formula, space group, method, remark, energy of formation [eV per atom]
Sn4Si2TeSe, P-6m2, r²SCAN, -, 0.09
Ga3Al3N4P2, P3m1, MACE-MPA-0 (machine-learned potential), -, -0.68
CoCu2Nb, P4/mmm, LDA, doubtful: it includes the strain energy of another functional's geometry, 0.12
In4BAs3Sb2, R3m, BEEF-vdW, -, 0.06
half-Heusler NbIrGe, F-43m, r2SCAN+SOC, doubtful: it includes the strain energy of another functional's geometry, -0.74
RhSrO6I, P312, HSE06, doubtful: two programs disagree under PBEsol, -1.29
AlCoV2, Immm, RPA@r2SCAN, -, -0.26
Ga2InSe3, C2/m, PBEsol+D3, doubtful: it includes the strain energy of another functional's geometry, -0.51